* FeNiB2 in Pmn2_1, No. 31: r²SCAN density of states N(E) averaged over approximately EF ± 0.4 eV 0.429 states/eV per atom
* MoWN2 in P3m1, No. 156, (4,4) superlattice: GGA-PBEsol density of states N(E) averaged over approximately EF ± 0.4 eV 0.368 states/eV per atom
* MgNb3 in Pm-3n: WC (remark: doubtful: the average over energy may be far from the value at the Fermi level itself, and can even change the other way) density of states N(E) averaged over approximately EF ± 0.4 eV 1.373 states/eV per atom
* RuCoZnSi in F-43m, No. 216: GGA-PBEsol density of states N(E) averaged over approximately EF ± 0.4 eV 0.450 states/eV per atom
* Mo2P2O in R-3m, No. 166: r²SCAN density of states N(E) averaged over approximately EF ± 0.4 eV 0.562 states/eV per atom
* Sn2ZrRuO6 in R3m, No. 160: LDA density of states N(E) averaged over approximately EF ± 0.4 eV 0.394 states/eV per atom, spin polarization around the Fermi energy -46.97 %, highest spin moment of any atom 1.268 Bohr magnetons
* fcc gold: GGA-PBE density of states N(E) averaged over approximately EF ± 0.4 eV 0.291 states/eV per atom, isotropically averaged Drude plasma energy 8.735 eV, orientation-averaged ρλ product 8.679 10⁻¹⁶ Ω m²; vs lab value: plasma energy 9 eV (approximate, Drude plasma energy)
* silver in Fm-3m, No. 225: GGA-PBE density of states N(E) averaged over approximately EF ± 0.4 eV 0.266 states/eV per atom, isotropically averaged Drude plasma energy 9.093 eV, orientation-averaged ρλ product 8.680 10⁻¹⁶ Ω m²; vs lab value: plasma energy 9 eV
* VMoN2 in P-3m1, No. 164: r²SCAN density of states N(E) averaged over approximately EF ± 0.4 eV 0.462 states/eV per atom
* Mo2TiVSi4 in Pmm2: GGA-PBE density of states N(E) averaged over approximately EF ± 0.4 eV 0.602 states/eV per atom
* InBSb2 in P-4m2, No. 115: RPBE density of states N(E) averaged over approximately EF ± 0.4 eV 0.154 states/eV per atom
* A15 Nb3Ga in Pm-3n, No. 223: GGA-PBE density of states N(E) averaged over approximately EF ± 0.4 eV 1.253 states/eV per atom